DFT results

Within ωB97X-D3(BJ), gaseous Si(SiMe3)Cl3⁻ (doublet, anion of: trichloro(trimethylsilyl)silane) is found to have a largest Cl-Si-Si angle (at the central atom) of 103 degrees.